Calculated properties

r2SCAN with HSE06 band edges + a polaron self-interaction correction gives the point defect Sb_Nb in ferroelectric lithium niobate [R3c] (best-case growth conditions for incorporation, μ_Sb = -0.16 eV and μ_Nb = -4.88 eV with the elemental standard states as zero) (remark: not checked against measurements) a formation energy with Fermi level at valence band top (charge +1) of -0.79 eV. r2SCAN with HSE06 band edges predicts that the point defect Li_Si in GeSi3 [P-4m2] (at the 2g position of the ordered alloy, a site surrounded by 2 Si and 2 Ge atoms at 2.38 Å on average, under growth where the defect forms most readily, with Li and Si chemical potentials of -0.6 and 0 eV relative to their elemental values) (remark: the defect may not keep this charge in a larger cell; an unsure finite-size correction; not checked against measurements) has a formation energy with Fermi level at valence band top (charge -3) of 6.38 eV. r2SCAN with HSE06 band edges gives the point defect Bi_C in 4H-silicon carbide [P6_3mc] (2b site, 4-fold coordinated by Si, average neighbour distance 1.88 Å, at the chemical potentials giving the lowest formation energy, μ_Bi = 0 eV and μ_C = -0.59 eV referenced to the elements) (remark: not converged with the cell's size; not checked against measurements) a formation energy with Fermi level at valence band top (charge +2) of 6.39 eV, a formation energy with Fermi level at valence band top (charge +1) of 6.74 eV, a formation energy with Fermi level at valence band top (charge 0) of 9.64 eV, a formation energy with Fermi level at valence band top (charge -1) of 13.02 eV and a formation energy with Fermi level in mid gap of 8.31 eV. r2SCAN with HSE06 band edges predicts that the point defect Mn_i in B1 magnesium oxide (at the chemical-potential limit giving the lowest formation energy, Δμ(Mn) = 0 eV (elemental reference)) (remark: a lower state may be missing; an unsure finite-size correction; not checked against measurements) has a formation energy with Fermi level at valence band top (charge +3) of -0.34 eV. r2SCAN with HSE06 band edges predicts that the point defect In_Sc in ScAl7N8 [Cm] (alloy with ordered site occupancies, growth conditions best suited to forming the defect, μ_In − μ_In(elemental) = 0 eV, μ_Sc − μ_Sc(elemental) = -3.33 eV) (remark: the host itself is unstable; the chemical potentials are unsure; not checked against measurements) has a formation energy with Fermi level at valence band top (charge 0) of 0.23 eV, a formation energy with Fermi level at valence band top (charge -1) of 6.14 eV, a formation energy with Fermi level at valence band top (charge -2) of 11.62 eV and a formation energy with Fermi level in mid gap of 0.23 eV. r2SCAN with HSE06 band edges predicts that the point defect La_Zr in polar orthorhombic zirconia (best-case growth conditions for incorporation, μ_La = -8.05 eV and μ_Zr = -8.99 eV with the elemental standard states as zero) (remark: not checked against measurements) has a formation energy with Fermi level at valence band top (charge +1) of 1.81 eV, a formation energy with Fermi level at valence band top (charge -1) of 3.55 eV and a formation energy with Fermi level in mid gap of 0.80 eV. r2SCAN with HSE06 band edges gives the point defect Ar_i in beta-gallium oxide [C2/m] (at the chemical-potential limit giving the lowest formation energy, Δμ(Ar) = 0 eV (elemental reference)) (remark: a lower state may be missing; not checked against measurements) a formation energy with Fermi level at valence band top (charge +1) of 5.45 eV, a formation energy with Fermi level at valence band top (charge 0) of 6.66 eV and a formation energy with Fermi level in mid gap of 6.66 eV. r2SCAN with HSE06 band edges + a polaron self-interaction correction gives the point defect Hf_Al in zinc-blende aluminum arsenide (best-case growth conditions for incorporation, μ_Hf = -1.23 eV and μ_Al = -0.18 eV with the elemental standard states as zero) (remark: not checked against measurements) a formation energy with Fermi level at valence band top (charge 0) of 2.41 eV. r2SCAN with HSE06 band edges gives the point defect Co_i in zinc-blende GeSi (at the chemical-potential limit giving the lowest formation energy, Δμ(Co) = -1.23 eV (elemental reference)) (remark: a lower state may be missing; not checked against measurements) a formation energy with Fermi level at valence band top (charge +1) of 2.34 eV, a formation energy with Fermi level at valence band top (charge 0) of 3.13 eV, a formation energy with Fermi level at valence band top (charge -1) of 4.15 eV and a formation energy with Fermi level in mid gap of 2.89 eV. r2SCAN with HSE06 band edges gives interstitial W in α-Al2O3 [R-3c] (in the growth that favours it most, with chemical potentials relative to the elements of 0 eV for W) (remark: a lower state may be missing; an unsure finite-size correction; the guest may have taken a host atom's site; not checked against measurements) a formation energy with Fermi level at valence band top (charge +5) of -7.53 eV, a formation energy with Fermi level at valence band top (charge +4) of -5.55 eV, a formation energy with Fermi level at valence band top (charge +3) of -2.42 eV and a formation energy with Fermi level in mid gap of 9.75 eV. r2SCAN with HSE06 band edges predicts that the point defect Na_Te in α-tellurium dioxide (best-case growth conditions for incorporation, μ_Na = -2.88 eV and μ_Te = -0.97 eV with the elemental standard states as zero) (remark: not checked against measurements) has a formation energy with Fermi level at valence band top (charge -3) of 7.67 eV and a formation energy with Fermi level in mid gap of 1.42 eV. r2SCAN+rVV10 with HSE06 band edges gives Sn on P's site in In4AsP3 [P-43m] (an ordered alloy, in the growth that favours it most, with chemical potentials relative to the elements of 0 eV for Sn and -0.7 eV for P) (remark: not checked against measurements) a formation energy with Fermi level at valence band top (charge +2) of 1.37 eV, a formation energy with Fermi level at valence band top (charge +1) of 1.06 eV, a formation energy with Fermi level at valence band top (charge 0) of 1.29 eV, a formation energy with Fermi level at valence band top (charge -1) of 1.81 eV and a formation energy with Fermi level in mid gap of 1.24 eV. r2SCAN with HSE06 band edges gives the point defect Bi_Si in α-silicon nitride [P31c] (at the 6c position, 4 × N at ⟨d⟩ = 1.74 Å, under the growth limit most favourable to the dopant (Δμ_Bi = 0 eV, Δμ_Si = -1.6 eV, zero = pure element)) (remark: an unsure finite-size correction; not converged with the cell's size; not checked against measurements) a formation energy with Fermi level at valence band top (charge -5) of 31.82 eV. r2SCAN with HSE06 band edges gives La on Y's site in YAG (Y3Al5O12) [Ia-3d] (in the growth that favours it most, with chemical potentials relative to the elements of -8.14 eV for La and -8.43 eV for Y) (remark: not converged with the cell's size; not checked against measurements) a formation energy with Fermi level at valence band top (charge -1) of 6.84 eV. r2SCAN with HSE06 band edges gives Sb on Ce's site in ceria (CeO2) [Fm-3m] (in the growth that favours it most, with chemical potentials relative to the elements of -0.57 eV for Sb and -7.25 eV for Ce) (remark: not checked against measurements) a formation energy with Fermi level at valence band top (charge +1) of -1.17 eV and a formation energy with Fermi level in mid gap of 0.65 eV. r2SCAN with HSE06 band edges predicts that the point defect Hf_Sr in cubic strontium titanate [Pm-3m] (best-case growth conditions for incorporation, μ_Hf = -2.05 eV and μ_Sr = -2.26 eV with the elemental standard states as zero) (remark: not checked against measurements) has a formation energy with Fermi level at valence band top (charge +2) of -5.21 eV and a formation energy with Fermi level in mid gap of -1.88 eV.